- KZnSO4F (C2/c): SevenNet-l3i5 (machine-learned potential) lowest zone-centre optic mode frequency (negative when imaginary) -64.75 cm^-1
- MgZnS2 (I-42d): r2SCAN lowest zone-centre optic mode frequency (negative when imaginary) 102.7 cm^-1, orientation-averaged phonon thermal conductivity at 300 K 14.38 W/(m·K), phonon thermal conductivity perpendicular to the c-axis at 300 K 14.31 W/(m·K), lattice thermal conductivity in the c direction at 300 K 14.52 W/(m·K), κl,avg (300 K, no isotope scattering) 14.86 W/(m·K)
- In4AlPAs4 (R3m), [11-20] axis strained uniaxially by -2%: HSE06 lowest zone-centre optic mode frequency (negative when imaginary) 35.47 cm^-1
- Cu3O (P-31m), at 6 GPa: PBEsol lowest zone-centre optic mode frequency (negative when imaginary) 107.0 cm^-1
- Mg-Sc-Pt compound MgScPt (Cmcm), -4.5% biaxial strain parallel to (001): PET-OMat-S (machine-learned potential) lowest zone-centre optic mode frequency (negative when imaginary) 44.57 cm^-1
- Ti2NAs (P63/mmc): PET-OMat-S (machine-learned potential) lowest zone-centre optic mode frequency (negative when imaginary) 121.8 cm^-1
- indium aluminum phosphide InAlP2 (P3m1), at 1 GPa: PBEsol lowest zone-centre optic mode frequency (negative when imaginary) 70.22 cm^-1, orientation-averaged phonon thermal conductivity at 300 K 36.20 W/(m·K), phonon thermal conductivity perpendicular to the c-axis at 300 K 40.73 W/(m·K), lattice thermal conductivity in the c direction at 300 K 27.15 W/(m·K), κl,avg (300 K, no isotope scattering) 36.32 W/(m·K)
- L11 PtCu (R-3m), +4.5% biaxial strain in the (11-20) plane: PBEsol lowest zone-centre optic mode frequency (negative when imaginary) 87.33 cm^-1